{"formula": "LuRhF6", "sg": "R-3", "xc": "PBEsol", "remark": "doubtful: two programs disagree under PBEsol", "direction-averaged hole mass m_h (harmonic mean) [m_0]": 4.444}
{"formula": "Cs4TlI3Cl2", "sg": "P1", "xc": "TASK", "remark": "doubtful", "direction-averaged hole mass m_h (harmonic mean) [m_0]": 7.330}
{"formula": "Na2SnBr4", "sg": "Cmmm", "xc": "r2SCAN", "remark": "doubtful", "direction-averaged hole mass m_h (harmonic mean) [m_0]": 1.379}
{"formula": "Ba2Ca4SeS5", "sg": "C2/m", "xc": "r2SCAN", "direction-averaged hole mass m_h (harmonic mean) [m_0]": 0.538, "maximum phonon frequency at Γ (simulation cell) [cm^-1]": 270.9}
{"formula": "HfAuAl", "sg": "F-43m", "xc": "LDA", "remark": "doubtful", "direction-averaged hole mass m_h (harmonic mean) [m_0]": 0.254}
{"formula": "Ba6SSe3Te2", "sg": "C2/m", "xc": "r2SCAN", "direction-averaged hole mass m_h (harmonic mean) [m_0]": 0.522}
{"formula": "SnGe3Se8", "sg": "P-4", "xc": "MVS", "direction-averaged hole mass m_h (harmonic mean) [m_0]": 0.533}
{"formula": "Mg2Zn2STeSe2", "sg": "Pmm2", "xc": "TASK", "remark": "doubtful", "direction-averaged hole mass m_h (harmonic mean) [m_0]": 0.541}
{"formula": "Rb2H4SeSI2", "sg": "Pmm2", "xc": "r²SCAN+D3(BJ)-ATM", "direction-averaged hole mass m_h (harmonic mean) [m_0]": 0.997, "maximum phonon frequency at Γ (simulation cell) [cm^-1]": 2517, "E_mix (ref. RbH2SeI and RbH2SI, both Pmma) [meV atom⁻¹]": 0.229}
{"formula": "Y3Tl3S3TeSe2", "sg": "Cm", "xc": "PBEsol", "direction-averaged hole mass m_h (harmonic mean) [m_0]": 0.299, "Hill-averaged shear modulus G_H [GPa]": 24.59, "Young's modulus (Voigt–Reuss–Hill average) [GPa]": 62.17, "maximum phonon frequency at Γ (simulation cell) [cm^-1]": 240.8, "VRH Poisson's ratio": 0.264, "longitudinal acoustic velocity (polycrystalline average) [km s⁻¹]": 3.462}
{"formula": "Ba3Se2Te", "sg": "P-3m1", "xc": "GLLB-SC", "direction-averaged hole mass m_h (harmonic mean) [m_0]": 0.621}
{"formula": "SnPbTi2O6", "sg": "P4mm", "xc": "r²SCAN+rVV10", "direction-averaged hole mass m_h (harmonic mean) [m_0]": 0.537}
{"formula": "Mg3ScGaO6", "sg": "R3m", "xc": "SOGGA", "direction-averaged hole mass m_h (harmonic mean) [m_0]": 1.206}
{"formula": "KNaTe", "sg": "P-62m", "xc": "HSE06", "direction-averaged hole mass m_h (harmonic mean) [m_0]": 0.716}
{"formula": "SrThF6", "sg": "Fm-3m", "xc": "r²SCAN+D3(BJ)", "remark": "doubtful", "direction-averaged hole mass m_h (harmonic mean) [m_0]": 1.905}
{"formula": "GaAl3PSb3", "sg": "Cm", "xc": "LDA", "direction-averaged hole mass m_h (harmonic mean) [m_0]": 0.168}
{"formula": "LiK2BiCl6", "sg": "R3", "xc": "PBEsol", "direction-averaged hole mass m_h (harmonic mean) [m_0]": 1.987, "Hill-averaged shear modulus G_H [GPa]": 6.54, "Young's modulus (Voigt–Reuss–Hill average) [GPa]": 17.69, "elastic stiffness coefficient c11 [GPa]": 35.50, "elastic stiffness coefficient c12 [GPa]": 21.28}
{"formula": "SrLi2O2", "sg": "I41/amd", "xc": "r2SCAN", "remark": "doubtful", "direction-averaged hole mass m_h (harmonic mean) [m_0]": 1.728}
{"formula": "AlAsO4", "sg": "Cmcm", "xc": "LAK", "remark": "doubtful", "direction-averaged hole mass m_h (harmonic mean) [m_0]": 2.862}
{"formula": "MgSiF6 (magnesium hexafluorosilicate)", "sg": "Fm-3m", "xc": "MS0", "remark": "doubtful", "direction-averaged hole mass m_h (harmonic mean) [m_0]": 2.790}
{"formula": "ZnAlSiN3", "sg": "P21", "xc": "r2SCAN", "direction-averaged hole mass m_h (harmonic mean) [m_0]": 1.175}
{"formula": "Sr4SeTe3", "sg": "Cmmm", "xc": "r2SCAN", "direction-averaged hole mass m_h (harmonic mean) [m_0]": 0.410}
{"formula": "Fr2Se3", "sg": "Cmc21", "xc": "rMS-RPBEl", "direction-averaged hole mass m_h (harmonic mean) [m_0]": 4.435}
{"formula": "RbLiHgSe2", "sg": "I-4m2", "xc": "LDA", "direction-averaged hole mass m_h (harmonic mean) [m_0]": 0.258}